First-principles data

Cd17 Hg15 O32 (C2/m) (spin polarization neglected) was studied in r2SCANh, where its density equals 9.11 g/cm³.